Calculated properties

monoclinic HfO2, N atom occupying an O lattice site, oxygen site having 3 hafnium neighbours, mean distance 2.08 Å, excess of spin-up over spin-down worth 1 μB at charge +4 and 0 μB at charge +3, charge +4 relaxed to a metastable form; HISS (remark: it has rearranged away from the named sites; one charge is never the lowest (negative U); such values missed their lab check); classical (Franck-Condon) emission energy for radiative electron capture at charge +4 3.40 eV; vertical defect-to-conduction-band transition energy, initial charge +3 6.39 eV